DFT results

compound & case & theory & remark & result \\
\hline
the aqueous cleavage of the Si-N bond of Si(CH3)(NH2)2-NHSiH3 (a cluster model of SiCN) by H3PO4 with H3O⁺ & 3 further explicit waters, etchant at 1 mol/L, its parts already together, associative path & LC-ωPBE-D3(BJ)/SMD//B3LYP-D4 & this method missed its lab check; the change with temperature is unreliable; probably overstates the barrier, as another protonated group would leave first; ωB97M-V's Si-N barriers are far below those from measured etch rates & per-bond log10 TST rate (rate in s⁻¹) for 1 M preassociated etchant at T = 80 °C 5.9; per-bond log10 TST rate (rate in s⁻¹) for 1 M preassociated etchant at T = 160 °C 7.3 \\
Ga–N bond cleavage in GaF$_2$(H$_2$O)-NHGa(OH)$_2$(H$_2$O) (a cluster model of GaN) by F⁻ in aqueous solution & 1 M etchant, 3 more waters treated explicitly, bond from the metal to the incoming group forms first & PBE0-D3(BJ)/SMD//B3LYP-D4 & this method missed its lab check; the change with temperature is unreliable; the metal has fewer neighbors than in many solids, so may react far more easily than its film; the metal may hold too few waters; ωB97M-V's barriers on metals are below measured ones; forms with a further bridge, which can be much lower, were left out & decadic logarithm of the Eyring–Polanyi rate per bond in s⁻¹ at 80 °C with etchant at 1 mol dm⁻³ 4.6 \\
the aqueous cleavage of the Si-Si bond of SiH3-SiH3 (a cluster model of silicon) by water & 6 further explicit waters, in pure water, associative path & LC-ωPBE-D3(BJ)/SMD//B3LYP-D4 & this method missed its lab check; the change with temperature is unreliable & log10 of the Eyring rate constant per bond (s⁻¹) in pure water at 80 °C -7.7; log10 of the Eyring rate constant per bond (s⁻¹) in pure water at 160 °C -5.4 \\
OH⁻-mediated Ga–N bond scission in the GaN model cluster GaCl$_2$(H$_2$O)-NHGa(OH)$_2$(H$_2$O) in water & 3 extra explicit H2O, [etchant] = 1 M, hydrolysis pathway & PBE0-D3(BJ)/SMD//B3LYP-D4 & this method missed its lab check; the change with temperature is unreliable; the metal has fewer neighbors than in many solids, so may react far more easily than its film; the metal may hold too few waters; ωB97M-V's barriers on metals are below measured ones; forms with a further bridge, which can be much lower, were left out & decadic logarithm of the Eyring–Polanyi rate per bond in s⁻¹ at 80 °C with etchant at 1 mol dm⁻³ 3.3 \\
aqueous cleavage of the Si-O bond of SiF3-OAl(OH)3⁻ (a cluster model of a silicate of Al) by water (helped by H3PO4) & 3 additional explicit water molecules, 1 M etchant, associative mechanism & LC-ωPBE-D3(BJ)/SMD//B3LYP-D4 & this method missed its lab check; the change with temperature is unreliable; the vibrations don't confirm a saddle; the metal has fewer neighbors than in many solids, so may react far more easily than its film; the metal may hold too few waters; forms with a further bridge, which can be much lower, were left out & decadic logarithm of the Eyring–Polanyi rate per bond in s⁻¹ at 80 °C with etchant at 1 mol dm⁻³ 5.9; decadic logarithm of the Eyring–Polanyi rate per bond in s⁻¹ at 160 °C with etchant at 1 mol dm⁻³ 4.6 \\
Si–N bond cleavage by aqueous H$_2$PO$_4$⁻ in the silicon nitride cluster model Si(NH$_2$)$_2$F-NHSiH$_3$ & 3 additional explicit water molecules, 1 M etchant, associative mechanism & ωB97M-V/C-PCM//B3LYP-D4 & this method missed its lab check; the change with temperature is unreliable; probably overstates the barrier, as another protonated group would leave first; rough, as its top isn't a saddle; B3LYP-D4 and ωB97M-V disagree, so the saddle may be misplaced; ωB97M-V's Si-N barriers are far below those from measured etch rates & decadic logarithm of the Eyring–Polanyi rate per bond in s⁻¹ at 80 °C with etchant at 1 mol dm⁻³ 3.1; decadic logarithm of the Eyring–Polanyi rate per bond in s⁻¹ at 160 °C with etchant at 1 mol dm⁻³ 5.1 \\
HF$_2$⁻-mediated Hf–O bond cleavage in Hf(OH)$_3$–OZr(OH)$_3$ in water, a cluster model of doped or mixed HfO$_2$ & 1 M etchant, 3 more waters treated explicitly, bond from the metal to the incoming group forms first & ωB97M-V/SMD//B3LYP-D4 & this method missed its lab check; the metal has fewer neighbors than in many solids, so may react far more easily than its film; the metal may hold too few waters; ωB97M-V's barriers on metals are below measured ones; forms with a further bridge, which can be much lower, were left out & decadic logarithm of the Eyring–Polanyi rate per bond in s⁻¹ at 25 °C with etchant at 1 mol dm⁻³ 3.2 \\
aqueous cleavage of the Si-O bond of Si(OH)3-OAs(OH)2 (a cluster model of arsenic-doped oxide) by HF with HCl & 3 more waters included explicitly, 1 mol dm⁻³ etchant with its components already associated, proceeds associatively & r²SCAN-D4/SMD//B3LYP-D4 & this method missed its lab check; the change with temperature is unreliable & per-bond log10 TST rate (rate in s⁻¹) for 1 M preassociated etchant at T = 80 °C 5.3 \\
OH⁻-induced Si–Si cleavage of SiH$_2$(SiH$_3$)-SiH$_3$ in water (cluster model for Si) & 1 extra explicit H2O, 1 M etchant, associative mechanism & PBE0-D3(BJ)/SMD//B3LYP-D4 & this method missed its lab check; the change with temperature is unreliable; the vibrations don't confirm a saddle; with so few waters the barrier may be far off & decadic logarithm of the Eyring–Polanyi rate per bond in s⁻¹ at 80 °C with etchant at 1 mol dm⁻³ 6.2 \\
attack of H$_3$PO$_4$ on Si(OH)$_3$-OGa(OH)$_2$(H$_2$O) (a cluster representing gallium silicate) that breaks the Si–O bond in water & 3 additional explicit water molecules, 1 M etchant, associative mechanism & r²SCAN-D4/SMD//B3LYP-D4 & this method missed its lab check; the metal has fewer neighbors than in many solids, so may react far more easily than its film; the metal may hold too few waters; forms with a further bridge, which can be much lower, were left out & decadic logarithm of the Eyring–Polanyi rate per bond in s⁻¹ at 25 °C with etchant at 1 mol dm⁻³ 2.5 \\
Si–Si bond of the Si cluster SiH(SiH$_3$)(OH)–SiH$_3$ oxidized by aqueous CH3C(O)OOH in the presence of HF & stepwise oxidation mechanism, with 3 additional explicit waters, etchant as a preformed complex at 1 M & LC-ωPBE-D3(BJ)/SMD//B3LYP-D4 & this method missed its lab check; the change with temperature is unreliable & per-bond log10 TST rate (rate in s⁻¹) for 1 M preassociated etchant at T = 80 °C -2.6 \\
OH⁻-mediated Zr–O bond scission in the ZrO$_2$ model cluster ZrF$_3$-OZr(OH)$_3$ in water & 3 extra explicit H2O, [etchant] = 1 M, hydrolysis pathway & r²SCAN-D4/SMD//B3LYP-D4 & this method missed its lab check; the change with temperature is unreliable; the metal has fewer neighbors than in many solids, so may react far more easily than its film; the metal may hold too few waters; ωB97M-V's barriers on metals are below measured ones; forms with a further bridge, which can be much lower, were left out & decadic logarithm of the Eyring–Polanyi rate per bond in s⁻¹ at 80 °C with etchant at 1 mol dm⁻³ 4.2 \\
aqueous cleavage of the Si-Si bond of SiH(OSiH3)(SiH3)-SiH3 (a cluster model of silicon's native oxide) by HF2⁻ with NH4⁺ & 3 more waters included explicitly, 1 mol dm⁻³ etchant with its components already associated, proceeds associatively & PBE0-D3(BJ)/SMD//B3LYP-D4 & this method missed its lab check; the change with temperature is unreliable; B3LYP-D4 and ωB97M-V disagree, so the saddle may be misplaced & per-bond log10 TST rate (rate in s⁻¹) for 1 M preassociated etchant at T = 80 °C -1.4 \\
H$_3$PO$_4$-mediated Si-O bond rupture of Si(C(CH$_3$)$_3$)(OH)$_2$-OSiH$_3$ in aqueous solution, a cluster model of a low-dielectric-constant film or silane monolayer & 3 additional explicit water molecules, 1 M etchant, associative mechanism & PBE0-D3(BJ)/SMD//B3LYP-D4 & this method missed its lab check; the change with temperature is unreliable & decadic logarithm of the Eyring–Polanyi rate per bond in s⁻¹ at 80 °C with etchant at 1 mol dm⁻³ -3.4; decadic logarithm of the Eyring–Polanyi rate per bond in s⁻¹ at 160 °C with etchant at 1 mol dm⁻³ -2.5 \\
Si–N bond cleavage by aqueous OH⁻ in the silicon nitride cluster model SiF$_3$-NHSiF$_3$ & 3 additional explicit water molecules, 1 M etchant, associative mechanism & PBE0-D3(BJ)/SMD//B3LYP-D4 & this method missed its lab check; the change with temperature is unreliable; ωB97M-V's Si-N barriers are far below those from measured etch rates & decadic logarithm of the Eyring–Polanyi rate per bond in s⁻¹ at 80 °C with etchant at 1 mol dm⁻³ 0.6 \\
the aqueous cleavage of the Si-O bond of Si(OSiH3)3-OSiH3 (a cluster model of SiO2) by F⁻ with NH4⁺ & 3 further explicit waters, etchant at 1 mol/L, its parts already together, associative path & LC-ωPBE-D3(BJ)/SMD//B3LYP-D4 & this method missed its lab check; the change with temperature is unreliable & per-bond log10 TST rate (rate in s⁻¹) for 1 M preassociated etchant at T = 80 °C -1.3 \\